Compound & System & Method & Remark & Mg dopant segregation energy from the center of the film (negative favors segregation) [eV per Mg] \\
\hline
vacuum-separated ZrO$_2$ (001) slab containing 6 cation planes and constructed from the non-centrosymmetric orthorhombic structure (space group Pca2_1) & polar axis [001], 1×2 slab with 2 OH⁻ added to the positively poled face and 2 H⁺ to the negatively poled face, 1 Zr replaced by Mg and 1 O removed per 53 Å² cell, Mg in the outermost cation layer of the negatively poled face & one-shot HSE06 on r²SCAN+rVV10 orbitals and geometries & the same calculation in r2SCAN+rVV10 missed its lab check; the doped film is only metastable with the dopants in the middle; includes a rearrangement of a face with the dopants in the middle & -0.572 \\